First-principles data

According to r2SCAN, an O atom (bonded to 1 In and 2 Ga; 2.89 Å from the defect) at an O vacancy holding one H (charge -1; as H on metal; the missing O was bonded to 1 In, 1 Ga and 1 Zn; nearest metals Ga at 1.8 Å, Zn at 1.9 Å, In at 2.6 Å, Ga at 2.8 Å and Ga at 3.4 Å) in a-InGaZnO4 at a low density of 5.53 g/cm³ (remark: not checked against measurements; a learned potential made the glass; metals trap two of the electrons, and in HSE06 such forms are almost never as stable as charge +1; without the cell's charged background, about 0.2 eV higher per unit of positive charge; with the core hole its sign may differ) has an O 1s BE shift (initial state only) vs. mean O BE of the defect-free film of 0.96 eV and an initial-state oxygen 1s core-electron binding energy minus that of the same atom without the defect of 0.11 eV.